Calculated properties

| crystal | system | method | remark | BE(N 1s) relative to E_vac of the surface prior to adsorption (single-line experimental calibration) [eV] |
|---|---|---|---|---|
| amorphous HfO2 with 6.7 OH per nm² | N atom (in C12H29N3Ta; bonded to 2 C and Ta; one of 2 alike) of the adsorbed product of the step O-H* + Ta(NtBu)(NEt2)3 → O-Ta(NtBu)(NEt2)2* + HNEt2, coverage 0.84 per nm² | r²SCAN ΔSCF on r²SCAN+rVV10 geometries | its lab check passed, but had no case like this; one small patch, and a learned potential made the glass; the product may have lower forms | 401.78 |